Simulation summary

crystal & space group & system & theory & electron effective mass [m_e] \\
\hline
O4Pb2Zr & P42/mbc & - & r2SCAN & 0.53 \\
Be8S3Se7Zn2 & P1 & - & r2SCAN+rVV10, without spin-orbit coupling, over all directions & 0.51 \\
Ag8PbMg16CdGa6S32 & P-42m & carriers: electrons & HSE06 with spin-orbit coupling where it matters, over all directions & 1.82 \\
BaO7Pr2Sc2 & P42/mnm & - & r2SCAN+rVV10 & 0.83 \\
Be3MgS4 & P3m1 & - & r2SCAN & 0.53 \\
BeO9Si4 & C2 & carriers: electrons & HSE06 with spin-orbit coupling where it matters, over all directions & 0.51 \\
CdCl2 & R-3m & - & r2SCAN+rVV10 & 0.38 \\
Cl3GeTl & Pna21 & - & r2SCAN+rVV10, without spin-orbit coupling, over all directions & 0.94 \\